First-principles data

crystal; symmetry; system; functional; density of states within about 0.2 eV of the Fermi level [states/eV per atom]
Sr3MgIn; Cmcm; (001) surface, 11.5 Å film; DFT (LDA); 0.757